Calculated properties

F4 Pd1 Rb1 [P4/mmm, tetragonal] by DFT-r2SCAN → formation energy -2.0 eV/atom
Ba2YNbO6 [Fm-3m] by DFT-PBE → formation energy -3.1 eV/atom
Ge1 Mn4 P3 Sr2 [P3m1, trigonal] by DFT-r2SCAN → formation energy -0.8 eV/atom
Rb2MgZnP2 [Pmmn] by DFT-PBE → formation energy -0.5 eV/atom
β-FeB [Pnma] by DFT-r2SCAN → formation energy -0.2 eV/atom; vs measured: formation enthalpy -71.2 kJ/mol (orthorhombic)
Cs4 Pb9 [R32, rhombohedral] by DFT-r2SCAN → formation energy -0.3 eV/atom
Na2 O3 Ru1 [C2/m, monoclinic] by DFT-r2SCAN → formation energy -1.5 eV/atom
Br5 Ir2 Te1 [P-1, triclinic] by r²SCAN+D4 → formation energy -0.4 eV/atom
Lu3 N2 O4 Ta1 [P1, triclinic] by DFT-HSE06 → formation energy -2.8 eV/atom
Cu1 Nb1 S4 Tl2 [Fddd, orthorhombic] by r²SCAN+rVV10 → formation energy -0.7 eV/atom
Hf2 N5 Sc1 Ti1 [Cm, monoclinic] by r²SCAN+rVV10 → formation energy -1.9 eV/atom
Ag1 Cd2 Ga1 Te4 [I-4, tetragonal] by DFT-HSE06 → formation energy -0.5 eV/atom
MnCl2F [C2/c] by r²SCAN+U+rVV10 → formation energy -1.7 eV/atom
Al3 Pd2 Y1 [P6/mmm, hexagonal] by DFT-r2SCAN → formation energy -0.9 eV/atom
Al2 Be1 Se4 [I-4, tetragonal] by DFT-PBE → formation energy -0.8 eV/atom
F4 Fe1 K1 [Cmcm, orthorhombic] by DFT-r2SCAN → formation energy -2.8 eV/atom
As1 Cl5 Mn4 [P-1, triclinic] by r²SCAN+U+rVV10 → formation energy -1.2 eV/atom
Hg1 Sn2 Sr4 [R-3m, rhombohedral] by DFT-r2SCAN → formation energy -0.7 eV/atom
ordered CaSe0.25S0.75 [I-43m, cubic] by r²SCAN+rVV10 → formation energy -2.4 eV/atom
Cr1 O5 Sc2 [Imm2, orthorhombic] by r²SCAN+U → formation energy -3.1 eV/atom
SnI4 [P-43m] by r²SCAN+rVV10 → formation energy -0.4 eV/atom; vs measured: SnI4 (Pa-3): formation enthalpy -215.3 kJ/mol, or -0.4463 eV/atom (298.15 K)
Al3 Li3 Ni4 O10 [P2/m, monoclinic] by r²SCAN+U → formation energy -2.3 eV/atom
H1 O4 Tb3 [P-6m2, hexagonal] by DFT-PBEsol → formation energy -3.0 eV/atom
Cl5 Cs1 La2 [I4/mcm, tetragonal] by DFT-r2SCAN → formation energy -2.4 eV/atom
Cr1 Sn1 Ti1 [I4mm, tetragonal] by DFT-r2SCAN → formation energy 0.0 eV/atom
Ba1 Se2 Tl1 [I-42m, tetragonal] by r²SCAN+rVV10 → formation energy -1.4 eV/atom
GdNi8BeSi4 [I4/mcm] by DFT-r2SCAN → formation energy -0.6 eV/atom
H2 La1 Pt2 [P6/mmm, hexagonal] by DFT-r2SCAN → formation energy -0.7 eV/atom
Cs1 Ir1 Pt2 Se6 [P-31m, trigonal] by r²SCAN+rVV10 → formation energy -0.6 eV/atom
P [I4/mmm] by r²SCAN+rVV10 → formation energy 0.2 eV/atom; vs measured: P (red): formation enthalpy -18.4 kJ/mol, or -0.191 eV/atom (298 K, relative to white phosphorus)
Ag1 Mg1 O6 Pt2 [Cmmm, orthorhombic] by DFT-r2SCAN → formation energy -1.0 eV/atom
Zr3Fe2H9 [P2/m] by DFT-r2SCAN → formation energy -0.3 eV/atom